DFT results

With LDA, we obtain for ordered PbZr0.5Ti0.5O3 (space group P4mm, no. 99) (+0.5% (001) biaxial strain) a harmonic average of the effective mass of holes over crystal directions of 0.499 m₀, a strain energy of 0.379 meV/atom and a mean biaxial stress (tension positive) of 1.083 GPa.

Calculations on SnHfSrPbO6 (space group Pmmm, no. 47) with r2SCAN (remark: doubtful) yield a harmonic average of the effective mass of holes over crystal directions of 0.632 m₀.

Calculations on TaLaMg2N4 (space group I-4m2, no. 119) with PBE yield a harmonic average of the effective mass of holes over crystal directions of 0.562 m₀.

With PBEsol, we obtain for α-Rh2O3 (+0.5% (10-10) biaxial strain) a harmonic average of the effective mass of holes over crystal directions of 2.170 m₀, a strain energy of 0.449 meV/atom and a mean biaxial stress (tension positive) of 1.531 GPa.

With PBEsol, we obtain for PbCsBr2Cl (space group P4/mmm, no. 123) (-1.6% (100) biaxial strain) a harmonic average of the effective mass of holes over crystal directions of 0.133 m₀, a strain energy of 4.210 meV/atom and a mean biaxial stress (tension positive) of -1.074 GPa.

With r2SCAN, we obtain for Sr2OBr2 (space group Cmmm, no. 65) (at the lattice parameters of Sr2OCl2) a harmonic average of the effective mass of holes over crystal directions of 1.370 m₀.

With LAK, we obtain for La2MgSiO6 (space group P4/mmm, no. 123) a harmonic average of the effective mass of holes over crystal directions of 1.314 m₀.

Calculations on wurtzite AlN (+1% [0001] uniaxial strain) with PBE yield a harmonic average of the effective mass of holes over crystal directions of 0.655 m₀, a strain energy of 1.030 meV/atom and a uniaxial stress (+ tensile, − compressive) of 3.228 GPa.